DFT results

HSE06@PBE gives InGaO3 II a calculated band-gap energy of 3.13 eV. In the lab, InGaO3 (β-Ga2O3 type, C2/m) shows a band gap of 3.3 eV (approximate).
revPBE predicts that LiTi2O3 (P-3m1, no. 164) has a calculated band-gap energy of 0.00 eV.